Crystal, Symmetry, Theory, Remark, Formation energy [eV per atom]
HfMo2NbN4, "Pmm2, No. 25", r2SCAN+rVV10, doubtful: it includes the strain energy of another functional's geometry, -1.08
MgRhPdGa, F-43m, PBEsol, -, -0.69
OsOBr2, Immm, r2SCAN+rVV10, doubtful: it includes the strain energy of another functional's geometry, -0.72
BaSnF4, "Amm2, No. 38", r2SCAN+rVV10, -, -3.29
Ni5Ge, "Cmmm, No. 65", MACE-MPA-0 (machine-learned potential), -, -0.16
ordered Ca2Al1.5Ga0.5O5, "C2/m, No. 12", PBEsol, -, -2.91
Ti4NbV3Si4, "I-42m, No. 121", r²SCAN, -, -0.68
BaY2Se3, "P-3m1, No. 164", r²SCAN, -, -2.13
Ag2Ga2SeSTe2, P1, SevenNet-0 (machine-learned potential), -, -0.38
Al2P2SeS5, Cm, r2SCAN+D3(BJ), -, -0.62
Cs2ZrBr5I, "I4mm, No. 107", SevenNet-l3i5 (machine-learned potential), -, -1.70
BaGaAlSe4, "P4/nbm, No. 125", rVV10, doubtful: it includes the strain energy of another functional's geometry, -1.17